DFT results

r2SCAN+rVV10 shifted to the HSE06 gap gives orthorhombic Mo2SBr2 (Cmcm) a long-wavelength limit of the optical refractive index n∞ of 3.04, an ε∞ of 9.26, a refractive index at a wavelength of 589 nm of 3.50, a long-wavelength refractive-index anisotropy of 0.432, a birefringence at 589 nm of 0.855 and a direct absorption onset at α = 1 μm⁻¹ of 1.79 eV.
r2SCAN+rVV10 shifted to the HSE06 gap predicts that orthorhombic Ba3In2P4 (Pnnm) has a long-wavelength limit of the optical refractive index n∞ of 2.95, an ε∞ of 8.71, a refractive index at a wavelength of 589 nm of 3.40, a long-wavelength refractive-index anisotropy of 0.148, a birefringence at 589 nm of 0.505 and a direct absorption onset at α = 1 μm⁻¹ of 1.45 eV.
r2SCAN+rVV10 shifted to the HSE06 gap gives PuI3 (R-3) a long-wavelength limit of the optical refractive index n∞ of 2.01, an ε∞ of 4.06, a refractive index at a wavelength of 589 nm of 2.09, a long-wavelength refractive-index anisotropy of 0.072, a birefringence at 589 nm of 0.104 and a direct absorption onset at α = 1 μm⁻¹ of 2.84 eV.
r2SCAN+rVV10 shifted to the HSE06 gap predicts that LaGdCl3 (C2/m) has a long-wavelength limit of the optical refractive index n∞ of 2.88, an ε∞ of 8.31, a refractive index at a wavelength of 589 nm of 2.32, a long-wavelength refractive-index anisotropy of 0.169, a birefringence at 589 nm of 0.747 and a direct absorption onset at α = 1 μm⁻¹ of 0.92 eV.
r2SCAN shifted to the HSE06 gap gives tetragonal CaCu2F8 (I422) a long-wavelength limit of the optical refractive index n∞ of 1.63, an ε∞ of 2.66, a refractive index at a wavelength of 589 nm of 1.67, a long-wavelength refractive-index anisotropy of 0.133, a birefringence at 589 nm of 0.149 and a νd of 22.
r2SCAN+U+rVV10 shifted to the HSE06 gap predicts that monoclinic K2Cu2MnBr6 (C2/m) has a long-wavelength limit of the optical refractive index n∞ of 1.88, an ε∞ of 3.55, a refractive index at a wavelength of 589 nm of 1.95, a long-wavelength refractive-index anisotropy of 0.066, a birefringence at 589 nm of 0.071 and a νd of 18.
r2SCAN+rVV10 shifted to the HSE06 gap predicts that monoclinic C16H14Cl2O3 (P21) has a long-wavelength limit of the optical refractive index n∞ of 1.84, an ε∞ of 3.37, a refractive index at a wavelength of 589 nm of 1.90, a long-wavelength refractive-index anisotropy of 0.372, a birefringence at 589 nm of 0.450 and a νd of 15.
r2SCAN shifted to the HSE06 gap predicts that monoclinic CaWO4 (P21/c) has a long-wavelength limit of the optical refractive index n∞ of 2.23, an ε∞ of 4.96, a refractive index at a wavelength of 589 nm of 2.34, a long-wavelength refractive-index anisotropy of 0.120, a birefringence at 589 nm of 0.123 and a direct absorption onset at α = 1 μm⁻¹ of 2.83 eV. As measured, CaWO4 (I41/a) has an electronic permittivity of 3.4 (in the basal plane). As measured, CaWO4 (scheelite, I41/a) has a size of the birefringence of 0.016 (at 589 nm, natural). As measured, CaWO4 (tetragonal, I41/a) has a refractive index of 1.92 (anisotropic).
r2SCAN+rVV10 shifted to the HSE06 gap predicts that triclinic C22H38O6 (P1) has a long-wavelength limit of the optical refractive index n∞ of 1.60, an ε∞ of 2.57, a refractive index at a wavelength of 589 nm of 1.62, a long-wavelength refractive-index anisotropy of 0.084, a birefringence at 589 nm of 0.092 and a νd of 60.
r2SCAN shifted to the HSE06 gap predicts that monoclinic InAl2CrSe6 (C2/c) has a long-wavelength limit of the optical refractive index n∞ of 2.79, an ε∞ of 7.77, a refractive index at a wavelength of 589 nm of 3.26, a long-wavelength refractive-index anisotropy of 0.034, a birefringence at 589 nm of 0.122 and a direct absorption onset at α = 1 μm⁻¹ of 1.71 eV.
r2SCAN+rVV10 shifted to the HSE06 gap gives monoclinic Cs2AcScTe4 (P2/m) a long-wavelength limit of the optical refractive index n∞ of 2.47, an ε∞ of 6.12, a refractive index at a wavelength of 589 nm of 2.86, a long-wavelength refractive-index anisotropy of 0.142, a birefringence at 589 nm of 0.320 and a direct absorption onset at α = 1 μm⁻¹ of 2.35 eV.
r2SCAN+U+rVV10 shifted to the HSE06 gap gives MnH2Cl4 (C2/m) a long-wavelength limit of the optical refractive index n∞ of 1.73, an ε∞ of 3.01, a refractive index at a wavelength of 589 nm of 1.76, a long-wavelength refractive-index anisotropy of 0.195, a birefringence at 589 nm of 0.209 and a νd of 42.
r2SCAN+rVV10 shifted to the HSE06 gap gives rhombohedral Tl3Sc3USe8 (R-3m) a long-wavelength limit of the optical refractive index n∞ of 2.75, an ε∞ of 7.56, a refractive index at a wavelength of 589 nm of 3.13, a long-wavelength refractive-index anisotropy of 0.031, a birefringence at 589 nm of 0.187 and a direct absorption onset at α = 1 μm⁻¹ of 1.64 eV.
r2SCAN+rVV10 shifted to the HSE06 gap predicts that rhombohedral KNa2AsBr6 (R3) has a long-wavelength limit of the optical refractive index n∞ of 1.99, an ε∞ of 3.97, a refractive index at a wavelength of 589 nm of 2.10, a long-wavelength refractive-index anisotropy of 0.005, a birefringence at 589 nm of 0.004 and a νd of 13.
r2SCAN shifted to the HSE06 gap with spin–orbit coupling gives half-Heusler ThNiSn a long-wavelength limit of the optical refractive index n∞ of 5.19, an ε∞ of 27.0, a refractive index at a wavelength of 589 nm of 3.67, a direct absorption onset at α = 1 μm⁻¹ of 0.35 eV, a computed onset energy in excess of the band gap Eg of 0.09 eV and a direct absorption onset at α = 10 μm⁻¹ of 1.01 eV.
r2SCAN+rVV10 shifted to the HSE06 gap gives triclinic C16H16ClNO2 (P-1) a long-wavelength limit of the optical refractive index n∞ of 1.80, an ε∞ of 3.23, a refractive index at a wavelength of 589 nm of 1.85, a long-wavelength refractive-index anisotropy of 0.395, a birefringence at 589 nm of 0.456 and a νd of 18.